Within r²SCAN, a (11-20) slab of Hf<sub>2</sub>CSn (R3m) (slab thickness = 4.9 Å) is found to have an average nearest-neighbor distance of 2.347 angstrom, a slab thickness between the outermost nuclei of 3.234 angstrom and a shortest interatomic distance of 2.100 angstrom. Within GGA-PBEsol, a (110) slab of MgHfPt<sub>2</sub>Bi<sub>2</sub> (I-42d) (slab thickness = 4.6 Å) is found to have an average nearest-neighbor distance of 2.634 angstrom, a slab thickness between the outermost nuclei of 3.232 angstrom and a shortest interatomic distance of 2.507 angstrom. Within HSE, a (101) slab of Rb<sub>2</sub>PoCl<sub>6</sub> (I4/m) (slab thickness = 17.9 Å) is found to have an average nearest-neighbor distance of 2.773 angstrom, a slab thickness between the outermost nuclei of 15.22 angstrom and a shortest interatomic distance of 2.579 angstrom. A (11-20) slab of CdAlSbSe (R3m) (slab thickness = 10.8 Å) was studied in HSE, where its average nearest-neighbor distance equals 2.528 angstrom, its slab thickness between the outermost nuclei equals 9.307 angstrom and its shortest interatomic distance equals 2.356 angstrom. A (10-10) slab of MgHfN<sub>2</sub> (R-3m) (slab thickness = 5.5 Å) was studied in GGA-PBEsol, where its average nearest-neighbor distance equals 1.995 angstrom, its slab thickness between the outermost nuclei equals 4.306 angstrom and its shortest interatomic distance equals 1.938 angstrom. Within r²SCAN, a (100) slab of SrCd<sub>2</sub>Ge<sub>2</sub> (I4/mmm) (slab thickness = 4.5 Å) is found to have an average nearest-neighbor distance of 2.753 angstrom, a slab thickness between the outermost nuclei of 2.478 angstrom and a shortest interatomic distance of 2.575 angstrom. Within GGA-PBEsol, a (110)-oriented slab of TaAu<sub>2</sub>Cu (~8 Å thick, outermost Au replaced by Li) is found to have an average nearest-neighbor distance of 2.574 angstrom, a geometric thickness (center to center of the outermost atoms) of 6.042 angstrom and a nearest-neighbor distance between a substituted site and the rest of the film of 2.585 angstrom. Within r²SCAN, a (10-10) slab of Pd<sub>6</sub>Sn<sub>2</sub>Si (P-62m) (slab thickness = 18.0 Å) is found to have an average nearest-neighbor distance of 2.539 angstrom, a slab thickness between the outermost nuclei of 16.19 angstrom and a shortest interatomic distance of 2.401 angstrom. A (001) slab of Sc<sub>3</sub>Au<sub>2</sub>Ga<sub>4</sub> (C2/m) (slab thickness = 21.9 Å) was studied in r²SCAN, where its average nearest-neighbor distance equals 2.659 angstrom, its slab thickness between the outermost nuclei equals 20.32 angstrom and its shortest interatomic distance equals 2.496 angstrom. Within r²SCAN, the (100) surface of PdAu6In2 (C2/m) (8.9 Å film) is found to have an average nearest-neighbor distance of 2.808 angstrom, a slab thickness between the outermost nuclei of 7.379 angstrom and a shortest interatomic distance of 2.772 angstrom. Within r²SCAN, a (100) slab of YbCuAs<sub>2</sub> (P4/nmm) (slab thickness = 3.9 Å) is found to have an average nearest-neighbor distance of 2.518 angstrom, a slab thickness between the outermost nuclei of 3.246 angstrom and a shortest interatomic distance of 2.326 angstrom. The (10-11) surface of BaSi2 (P6/mmm) (14.5 Å film) was studied in r²SCAN, where its average nearest-neighbor distance equals 2.705 angstrom, its slab thickness between the outermost nuclei equals 12.59 angstrom and its shortest interatomic distance equals 2.365 angstrom.